Simulation summary

At the PBEsol ΔSCF on HSE06 geometries level, a C atom (bonded to 4 Si at 1.87 to 1.93 Å; 1.9 Å from the defect's centre; 1.3 Å into the 4H-SiC from the interface at the Si face (0001) of 4H-SiC) at a Si dangling bond (backed by three C) (charge 0; spin moment 1 μB; 0.7 Å into the 4H-SiC from the interface at the Si face (0001) of 4H-SiC) in a stack of nitrided SiO$_{2}$/4H-SiC (polar faces) (remark: atoms' shifts narrowly missed their lab check; one small model of the interface) shows a C 1s ΔBE, initial-state part (with defect minus without, same atom) of 0.13 eV and a final-state component of the C 1s CLS vs. the same atom in the defect-free cell of -0.09 eV. At the LC-ωPBE level, a Si dangling bond (backed by three Si, a centre of the Pb family) near the interface of SiO2 on Si(110) (0.9 Å into the Si from interface 1, total charge 0, reaction: Si• + NH3 → Si-NH2 + H) (remark: one path at one site in one model; the released atom ends up bonded, not free; an end point may not be fully relaxed; more than one step, with one saddle converged; not checked against measurements) shows a reverse energy barrier of 0.80 eV. According to RPBE ΔSCF on r²SCAN+rVV10 geometries, a Cl atom (bonded to 3 Mo of the surface) of reacted MoO2Cl2 (split into ClMo (on Mo), 2 × O (on Mo) and Cl (on Mo)) on pristine Mo(110) (surface concentration Γ = 0.89 nm⁻²) (remark: its lab check passed, but had no case like this; other products may be lower) has a Cl 2p3/2 core-electron binding energy (CEBE) from E$_{F}$ on a scale anchored to one measured line of 199.36 eV. At the rev-vdW-DF2 with HSE06 band edges level, a $\mathrm{Cu_{i}}$ center in carbon (Fd-3m) (μ$_{i}$ = μ$_{i}$(pure element) for every species) (remark: a lower state may be missing; not checked against measurements) shows a defect formation energy E^f for a mid-gap Fermi level of 17.00 eV and a thermodynamically stable charge state at E$_{F}$ = E$_{VBM}$ + E$_{g}$/2 of 1 e. According to r²SCAN, an O atom (bonded to 1 Ga and 2 Zn; 2.56 Å from the defect) at interstitial H (charge -1; as H on metal; nearest metals Ga at 1.6 Å, Zn at 1.8 Å, Zn at 2.5 Å, Ga at 2.6 Å and Zn at 2.7 Å) in non-crystalline InGaZnO$_{4}$ formed by cooling at 3 kelvin per picosecond (remark: not checked against measurements; a learned potential made the glass; usually not the lowest form at this charge; without the cell's charged background, about 0.2 eV higher per unit of positive charge; with the core hole its sign may differ) has an initial-state O 1s core-level shift (CLS) from the mean O binding energy in the defect-free film of -0.49 eV and an initial-state ΔBE(O 1s) vs. the same atom without the defect of -0.24 eV. According to HSE06 + Boltzmann transport with a constant mean free path, CaAgBi (P6$_{3}$/mmc) (at the r2SCAN equilibrium geometry) (remark: the same calculation in r2SCAN missed its lab check; without dispersion, so weakly bound layers or chains may lie too far apart; its Fermi surface is small, so slight doping could change this greatly; the mean Hall coefficient's sign depends on the scattering that is assumed; so anisotropic that a polycrystal's value can lie far from the mean) has an initial slope dρ_H/dB of the ordinary Hall resistivity for B ∥ a at 295 K (negative if electron-like) of -972 ×10⁻¹⁰ m³/C, a low-field ordinary R$_{H}$ (295 K, H ∥ c) of -916 ×10⁻¹⁰ m³/C and a directional mean of the ordinary Hall coefficient for ω$_{cτ}$ ≪ 1 at 295 K (R$_{H}$ < 0 for electrons) of -953 ×10⁻¹⁰ m³/C. According to r²SCAN+rVV10, wurtzite AlN with Y on 8.33% of the cation sites, with the dopants confined to every second basal plane (stress-free, Al44Y4N48 cell) has a volume/cation of 21.80 Å³, a c/a axial ratio of 1.589 and a u$_{avg}$ (wurtzite internal parameter) of 0.3839. According to PBEsol, Ba-doped polar orthorhombic Hf$_{0.5}$Zr$_{0.5}$O$_{2}$ (Pca2₁) with Ba on 3.12% of cation sites and charge-compensating vacancies on 1.56% of O sites ((111) film, -2% biaxial strain, Zr$_{16}$Hf$_{15}$BaO$_{63}$ SQS cell, single domain, axis 1 = long axis, axis 3 ∥ P (fluorite reference)) (remark: not checked against measurements) has an elastic modulus C44 of 86 GPa, an elastic modulus C55 of 90 GPa and an elastic modulus C66 of 121 GPa. At the LAK + defect scattering theory level, off-center substitutional Cl at the Zr site in Zr$_{4}$Al$_{3}$ (P6/mmm) (Wyckoff position 2e (Zr)) (remark: not checked against measurements) shows an isotropic average of the dilute-limit defect resistivity per at.% of 32.2 μΩ cm per at.%. According to optB88-vdW//rev-vdW-DF2, the reaction 3 Rh(C2H4)2Cp(g) + 8 SiH3Cl(g) → Rh3Si4(s) + 3 CpH(g) + 4 SiCl2(g) + 6 C2H4(g) + 21/2 H2(g) (remark: this method missed its lab check, putting depositions too far uphill) has a reaction energy (electronic) of 1.00 eV, a Gibbs reaction energy at 200 °C, all gases at 1 bar each of -7.53 eV, a Gibbs reaction energy at 300 °C, all gases at 1 bar each of -9.17 eV and a Gibbs reaction energy at 400 °C, all gases at 1 bar each of -10.79 eV. At the harmonic transition-state theory on rev-vdW-DF2 level, MoI$_{2}$(ads) → MoI(ads) + I(ads) on Si-terminated tetragonal MoSi$_{2}$(112) (remark: this method missed its lab check on barriers) shows a log10 of the forward rate coefficient in s⁻¹ at 200 °C of 8.5, a log10 of the forward rate coefficient in s⁻¹ at 300 °C of 9.1, a log10 of the forward rate coefficient in s⁻¹ at 400 °C of 9.6 and a log10 k$_{b}$ (s⁻¹ per site, unit coverages) at 300 °C of 10.4. At the LC-ωPBE-D3(BJ)/SMD//B3LYP-D4 level, the aqueous cleavage of the Si-O bond of Si(OH)2-O in the ring Si(OH)2O(SiH2O) (a cluster model of strained SiO2) by HF2⁻ (3 further explicit waters, etchant at 1 mol/L, associative path) (remark: this method missed its lab check; the change with temperature is unreliable) shows a base-10 logarithm of the per-bond Eyring rate in s⁻¹ at 80 °C and an etchant concentration of 1 mol L⁻¹ of 7.3. At the r²SCAN level, the $\mathrm{S_{O}}$–$\mathrm{H_{i}}$ center in monoclinic hafnium oxide (P2$_{1}$/c) (charge state +1, at the O site coordinated by 3 Hf at 2.04–2.14 Å) shows a Hf Bader charge (one atom, 3.0 Å from the defect center) of 2.59 e, a q$_{Bader}$(O) averaged over 3 atoms 3.2 Å from the defect center of -1.32 e, an O Bader charge (one atom, 3.6 Å from the defect center) of -1.36 e, a q$_{Bader}$(O) averaged over 2 atoms 3.8 Å from the defect center of -1.35 e, an O Bader charge (one atom, 4.0 Å from the defect center) of -1.35 e and an O Bader charge (one atom, 4.1 Å from the defect center) of -1.29 e. According to a collision-limit estimate on PBE0-D3(BJ), the gas-phase reaction ReO3Et → ReO3 + Et (remark: not checked against measurements) has an upper-bound log10 k(p→∞) at 200 °C, with k in s⁻¹ of -15.8, an upper-bound log10 k(p→∞) at 300 °C, with k in s⁻¹ of -9.7 and an upper-bound log10 k(p→∞) at 400 °C, with k in s⁻¹ of -5.3. According to r²SCAN+rVV10, the etch step HF(g) → F (on 1 Ti) + H (on 1 O) (HF splitting its H-F bond, starting over Ti and O) on hydroxylated TiO$_{2}$(001) (anatase), 4.7 terminal OH nm⁻² (lateral cell area of 1.28 nm²) (remark: not checked against measurements; other bonds change too) has a net energy change ΔE from infinitely separated reactants to the lowest-energy product structure found for the same dissociation (whether or not bonded as in the equation) of -0.81 eV. According to HSE06 ΔSCF on r²SCAN+rVV10 geometries, a C atom (bonded to H and 2 C; one of 4 alike) of intact adsorbed benzotriazole on dehydrated amorphous SiO$_{2}$ surface exposing strained silicon atoms and bearing 1.4 free OH groups per square nanometer (surface concentration Γ = 0.69 nm⁻²) (remark: not checked against measurements; one small patch, and a learned potential made the glass; the surface is metastable, as it has a lower form) has a core-level C 1s binding-energy shift (relative to C bonded to H and 2 C in gaseous benzotriazole, 1.38 and 1.40 Å from its heavy neighbours) of 0.82 eV.